Calculated properties

1. Ni adatom on Ni/Si-terminated fluorite NiSi2(110), bulk-truncated surface: PBEsol + transition-state theory with r2SCAN vibrations (remark: the same calculation in r2SCAN missed its lab check on pure metals' adatoms; which defect holds an off-stoichiometry is unsure; this ideal face wouldn't be stable in equilibrium) log10 [δ_sD_s (cm³/s)] along [-110], 100 °C, stoichiometric compound -41.6, log10 [δ_sD_s (cm³/s)] along [-110], 300 °C, stoichiometric compound -30.3, log10 [δ_sD_s (cm³/s)] along [-110], 400 °C, stoichiometric compound -27.2
2. the Si vacancy on Ir/Si-terminated MnP-type IrSi(010), ideal cut: PBEsol + transition-state theory with r2SCAN vibrations (remark: the same calculation in r2SCAN missed its lab check on pure metals' adatoms; the perfect crystal would probably distort at 0 K; a lower path may exist; this ideal face wouldn't be stable in equilibrium; the crystal distorts easily, so it may depend on the cell; may not be converged with the cell's size) decimal logarithm of the thickness-weighted surface mass diffusivity δD in cm³/s at 100 °C, across [100], in the stoichiometric crystal -36.1, decimal logarithm of the thickness-weighted surface mass diffusivity δD in cm³/s at 300 °C, across [100], in the stoichiometric crystal -26.6, decimal logarithm of the thickness-weighted surface mass diffusivity δD in cm³/s at 400 °C, across [100], in the stoichiometric crystal -24.0